Computed values

When a Ga atom (bonded to 4 O; 3.71 Å from the defect) at interstitial H (charge -1; as a hydroxyl; nearest metals Zn at 2.3 Å, Ga at 2.5 Å, Ga at 2.5 Å, Zn at 2.6 Å and Zn at 2.8 Å) in amorphous phase of In-Ga-Zn-O with 2:1:2 cation stoichiometry is calculated with r2SCAN (remark: such values missed their lab check; a learned potential made the glass; metals trap two of the electrons, and in HSE06 such forms are almost never as stable as charge +1), the NQCC C_Q for Ga-71 is -15.2 MHz and the EFG asymmetry parameter η is 0.59. When a Ga atom (bonded to 4 O; 3.24 Å from the defect) at an O vacancy holding one H (charge +1; as H on metal; the missing O was bonded to 1 In and 2 Zn; nearest metals Zn at 1.8 Å, In at 2.2 Å, Zn at 2.9 Å, Ga at 3.1 Å and Ga at 3.2 Å) in InGaZnO₄ (amorphous, low density, 5.24 g/cm³) is calculated with LAK on r2SCAN geometries (remark: such values missed their lab check; a learned potential made the glass), the NQCC C_Q for Ga-71 is -13.2 MHz. When a Ga atom (bonded to 4 O at 1.81 to 1.88 Å) (the lower in coupling of 2 such) in a-InGaO (In:Ga = 2:1) (defect-free quenched configuration #2) is calculated with HSE06 on r2SCAN geometries (remark: such values missed their lab check; a learned potential made the glass), the NQCC C_Q for Ga-71 is 14.4 MHz. We ran r2SCAN on a Ga atom (bonded to 6 O; 3.29 Å from the defect) at an O vacancy (charge 0; the missing O was bonded to 1 In and 2 Ga; nearest metals Ga at 1.6 Å, In at 1.6 Å, Ga at 2.7 Å, Ga at 3.0 Å and In at 3.2 Å) in a-InGaO (In:Ga = 1:1) (remark: such values missed their lab check; a learned potential made the glass) and found that its NQCC C_Q for Ga-71 is -11.3 MHz and its EFG asymmetry parameter η is 0.45. We ran HSE06 on r2SCAN geometries on a Ga atom (bonded to 4 O; 2.97 Å from the defect) at an O vacancy holding one H (charge +1; as H on metal; the missing O was bonded to 4 Zn; nearest metals Zn at 1.7 Å, Zn at 2.1 Å, Zn at 2.7 Å, Zn at 2.7 Å and Ga at 3.2 Å) in amorphous Ga-Zn oxide (Ga:Zn = 1:5) (remark: such values missed their lab check; a learned potential made the glass; the sign means little, as η is near 1) and found that its NQCC C_Q for Ga-71 is 18.3 MHz. When a Ga atom (bonded to 4 O at 1.80 to 1.88 Å) in amorphous phase of In-Ga-Zn-O with 1:2:1 cation stoichiometry (defect-free quenched configuration #4) is calculated with r2SCAN (remark: such values missed their lab check; a learned potential made the glass), the NQCC C_Q for Ga-71 is -21.9 MHz and the EFG asymmetry parameter η is 0.24. We ran LAK on r2SCAN geometries on a Ga atom (with a share of the trapped electrons; neighbours O at 1.91, 1.95 and 2.01 Å; nearest metal Ga at 2.45 Å; 1.63 Å from the defect) at an O vacancy holding one H (charge -1; as H on metal; the missing O was bonded to 3 Ga; nearest metals Ga at 1.1 Å, Ga at 1.6 Å, Ga at 2.5 Å, Ga at 3.1 Å and Ga at 3.4 Å) in amorphous Ga₂O₃ (remark: such values missed their lab check; a learned potential made the glass; metals trap two of the electrons, and in HSE06 such forms are almost never as stable as charge +1) and found that its NQCC C_Q for Ga-71 is -28.2 MHz and its EFG asymmetry parameter η is 0.42. When a Ga atom (bonded to 4 O; 3.61 Å from the defect) at an O vacancy holding one H (charge +1; as H on metal; the missing O was bonded to 3 Ga; nearest metals Ga at 2.0 Å, Ga at 2.2 Å, Ga at 2.7 Å, Ga at 3.0 Å and Ga at 3.3 Å) in a-InGaO (In:Ga = 1:5) is calculated with HSE06 on r2SCAN geometries (remark: such values missed their lab check; a learned potential made the glass; includes a lasting rearrangement of the glass), the NQCC C_Q for Ga-71 is 19.4 MHz. We ran r2SCAN on a Ga atom (bonded to 4 O; 2.93 Å from the defect) at interstitial H (charge -1; as H on metal; nearest metals Zn at 1.6 Å, Ga at 2.2 Å, Ga at 2.4 Å, Ga at 2.9 Å and Ga at 3.0 Å) in a-GaZnO (Ga:Zn = 1:1) (remark: such values missed their lab check; a learned potential made the glass; usually not the lowest form at this charge) and found that its NQCC C_Q for Ga-71 is 14.0 MHz and its EFG asymmetry parameter η is 0.86. We ran HSE06 on r2SCAN geometries on a Ga atom (bonded to 4 O at 1.79 to 1.86 Å) (the higher in coupling of 2 such) in amorphous phase of In-Ga-Zn-O with 1:3:2 cation stoichiometry (defect-free quenched configuration #1) (remark: such values missed their lab check; a learned potential made the glass) and found that its NQCC C_Q for Ga-71 is 17.2 MHz. We ran LAK on r2SCAN geometries on a Ga atom (bonded to 4 O; 3.80 Å from the defect) at an O vacancy holding one H (charge +1; as H on metal; the missing O was bonded to 2 In, 1 Ga and 1 Zn; nearest metals Ga at 1.9 Å, Zn at 2.5 Å, In at 2.7 Å, In at 3.1 Å and In at 3.6 Å) in amorphous phase of In-Ga-Zn-O with 3:2:1 cation stoichiometry (remark: such values missed their lab check; a learned potential made the glass) and found that its NQCC C_Q for Ga-71 is -14.6 MHz. We ran LAK on r2SCAN geometries on a Ga atom (bonded to 5 O; 3.15 Å from the defect) at an O vacancy holding two H (charge +2; as one H on metal and a hydroxyl; the missing O was bonded to 3 In; nearest metals In at 1.9 Å, In at 2.1 Å, In at 2.3 Å, In at 3.1 Å and Ga at 3.3 Å) in amorphous phase of In-Ga-Zn-O with 2:1:1 cation stoichiometry (remark: such values missed their lab check; a learned potential made the glass) and found that its NQCC C_Q for Ga-71 is 17.3 MHz. When a Ga atom (bonded to 4 O; to 5 O without the defect; 3.57 Å from the defect) at an O vacancy (charge +2; the missing O was bonded to 1 In and 2 Ga; nearest metals Ga at 1.7 Å, Ga at 2.1 Å, In at 2.8 Å, Zn at 3.0 Å and Ga at 3.4 Å) in amorphous In-Ga-Zn oxide (In:Ga:Zn = 1:4:1) is calculated with HSE06 on r2SCAN geometries (remark: such values missed their lab check; a learned potential made the glass), the NQCC C_Q for Ga-71 is 22.1 MHz. We ran LAK on r2SCAN geometries on a Ga atom (bonded to 5 O; 3.59 Å from the defect) at an O vacancy holding one H (charge +1; as H on metal; the missing O was bonded to 2 Ga and 1 Zn; nearest metals Ga at 1.8 Å, Zn at 2.2 Å, Ga at 2.8 Å, Ga at 3.1 Å and Ga at 3.3 Å) in a-GaZnO (Ga:Zn = 2:1) (remark: such values missed their lab check; a learned potential made the glass) and found that its NQCC C_Q for Ga-71 is 11.1 MHz.